| Crystal | Space group | Functional | Remark | Enthalpy of mixing ΔH_mix from the R3m end members Mg2Zn2SSe3 and Mg2Zn2TeSe3 [meV/atom] |
|---|---|---|---|---|
| Mg4Zn4TeSSe6 | Cm | HSE06 | doubtful: it includes the strain energy of another functional's geometry | -0.411 |